Computed values

Compound, Space group, Case, Theory, Remark, C_Q(¹⁷O) [MHz], ∫(ρ↑ − ρ↓) dV over the atom's Voronoi cell [electrons]
HfO2, Pca21, "La on Hf's site next to Ta on Hf's site, charge -3, spin 1/2, about C1 symmetry, nucleus: O with 4 Hf at 2.13 to 2.26 Å, 3.67 Å from the atom with the most spin", r2SCAN on HSE06 geometries, the electron may be partly the host's own, -1.69, 0.021